Calculated properties

Within VASP (PBEsol), a 4H-SiC crystal grown at 1525 °C (anion share 0.8) with Al incorporated at 10^19 cm⁻³ is found to have a log10 of the holes per cm³ of 18.25, a log10 of the compensating charge per cm³ of 13.1 and a supersaturation of -0.658 eV.